{"formula": "aqueous [PtCl₂(OH)₂]²⁻ ion", "case": "singlet with a square-planar ligand arrangement", "xc": "B3LYP-D4/C-PCM with 12 explicit outer waters", "d_avg(Pt–Cl) [Å]": 2.360, "mean Pt–OH bond distance [Å]": 2.040, "no. of H-bonds donated to outer H₂O": 1, "number of hydrogen bonds accepted from outer-sphere water molecules": 8}